We ran TASK on the MgPb4S2Se3 (11-20) surface (space group R3m) (4.2 Å thick layer) (remark: doubtful: the cells may differ in a second way, such as a distortion that only some of them made, so their differences needn't come from the stated change) and found that its ionization potential is 5.2 eV.